First-principles data

We ran PBEsol on HSE06 geometries on a Ge_{C}-V_{C} pair in C (Fd-3m, #227) (charge 0, spin 1, about D3d symmetry, nucleus: C with 4 C at 1.53 to 1.56 Å, 1.53 Å from the atom with the most spin, mean of 6 alike) and found that its isotropic ¹³C hyperfine coupling a is -3.13 MHz, its axial ¹³C hyperfine coupling b (A∥ = a + 2b) is 0.47 MHz and its net spin on the atom (in its Voronoi cell) is 0.002 electrons.
When the Mn_{Si} defect in 3C-SiC (3C polytype, charge -1, spin 2, about Cs symmetry, nucleus: C with 3 Si at 1.82 to 1.85 Å and 1 Mn at 2.02 Å, 2.02 Å from the atom with the most spin) is calculated with r2SCAN on HSE06 geometries (remark: in a test radical the isotropic part was over 25% off the all-electron value), the isotropic ¹³C hyperfine coupling a is -6.87 MHz and the axial ¹³C hyperfine coupling b (A∥ = a + 2b) is -1.18 MHz.